Computed values

GW (G₀W₀@HSE06) run on Sr2BiSbO6 in R-3 finished: theoretical band gap = 3.93 eV
rev-vdW-DF2 run on TaGeAs in P3212 finished: theoretical band gap = 0.00 eV
HSE06 run on ordered W1.5Mo0.5Ru in #65, same cell size and shape as Nb3MoRu2 finished: theoretical band gap = 0.00 eV
AM05 run on MgAl in #123 finished: theoretical band gap = 0.00 eV [measured: MgAl (phase not stated): band gap = 0 eV (metallic, no gap)]
r2SCAN+rVV10 run on CsLiZrF6 in #149 finished: theoretical band gap = 7.64 eV
HSE06 run on InGaAl2Sb3As in Cm finished: theoretical band gap = 0.00 eV
PBEsol run on Na2CsNbO4 in I-42m, on the lattice of Na2TlNbO4 finished: theoretical band gap = 4.14 eV
optB86b-vdW run on Ba3Li2Zn in #123 finished: theoretical band gap = 0.00 eV
PBEsol run on CaB2GeO6 in R-3 finished: theoretical band gap = 4.66 eV
PBEsol run on YZnGa in #186 finished: theoretical band gap = 0.00 eV
LC-ωPBE run on Pb4SeTe3 in P4/mmm, +3% biaxial strain in the (110) plane finished: theoretical band gap = 4.76 eV
HSE06 run on CuBiOTe in #129, -0.75% [100] uniaxial strain finished: theoretical band gap = 0.48 eV [measured: unstrained CuBiOTe (P4/nmm): optical gap = 0.4 eV (optical absorption)]
HSEsol run on Mg2Hg3STe4 in #160 finished: theoretical band gap = 0.23 eV
r2SCAN run on Li2SiO3 in #36 finished: theoretical band gap = 6.12 eV
HSE06+D3(BJ) run on WZrS2Se2 in #156, same cell size and shape as WVS2Se2 finished: theoretical band gap = 0.00 eV
HISS run on Y4Sc2WO12 in P1 finished: theoretical band gap = 5.66 eV
TM run on LiZrSe2 in #164, +1.5% [0001] uniaxial strain finished: theoretical band gap = 0.00 eV
HSE06 run on Ga7P2Sb5 in #160 finished: theoretical band gap = 0.00 eV
DD-r2SCANH run on RbTlPdF3Br in Pm finished: theoretical band gap = 4.47 eV
B1WC run on HgInBr in #216, same cell size and shape as HgInI finished: theoretical band gap = 2.23 eV
SCAN+rVV10 run on CuNbF6 in Fm-3m finished: theoretical band gap = 0.65 eV
HSE06 run on BN in #216, -2.4% [001] uniaxial strain finished: theoretical band gap = 5.29 eV [measured: unstrained BN (cubic, F-43m): band gap = 6.4 eV]
SCAN+rVV10 run on ordered Ge0.75Si0.25O2 in #65 finished: theoretical band gap = 3.04 eV
HSE06 run on ordered Ti0.5Hf0.5Si in #26, same cell size and shape as TiNbSi2 finished: theoretical band gap = 0.00 eV
HISS run on Fr4Na4Te3Se in #107, +2% [110] uniaxial strain finished: theoretical band gap = 2.70 eV
r2SCAN run on Na2MgHgF6 in #146, +1% [1-100] uniaxial strain finished: theoretical band gap = 3.62 eV
HSE06 run on NaMg2AlS4 in I-42m, -1.2% biaxial strain in the (100) plane finished: theoretical band gap = 4.51 eV
PBE0 run on Ba2H3Br in P-3m1, +1.5% shear strain between [11-20] and [1-100] finished: theoretical band gap = 3.79 eV
HSE06 run on Li2TiF6 in #162 finished: theoretical band gap = 6.78 eV
HSE12s run on TiWVC3 in #156, (10-10) biaxial strain, ε = +1% finished: theoretical band gap = 0.00 eV
LDA run on Li2SrSnTeSe3 in Cm finished: theoretical band gap = 1.08 eV
r2SCAN run on CrB-type TaB finished: theoretical band gap = 0.00 eV [measured: band gap = 0 eV (a metal, no gap)]